With rev-vdW-DF2, we obtain for atomic H adsorbed on Si-terminated C54-TiSi2(111) precovered with 18.4 Si per nm² (1.36 nm² cell) (remark: the surface itself rearranges; the layer rearranges into a lower form than its reference; an adsorbed state may be short-lived; the layer is metastable) a net Bader charge of the adsorbate of -0.62 e, a change in surface work function after adsorption of 0.18 eV and a highest harmonic wavenumber of the adsorbate of 2035 cm-1.

Calculations on the aqueous conversion of [Ge(C3H2O4)2(H2O)2] (octahedral, singlet, ligand bound by 4 carboxyl O) to [Ge(C3H2O4)(C3H3O4)(OH)(H2O)2] (octahedral, singlet, ligand bound by 3 carboxyl O, protonated at carboxyl O) (balanced by liquid water; ligand, in any protonation state: malonate) with r2SCAN-D4/SMD//B3LYP-D4 with no outer waters (remark: not checked against measurements) yield a ΔG⦵ at 25 °C of 2.4 kJ mol⁻¹.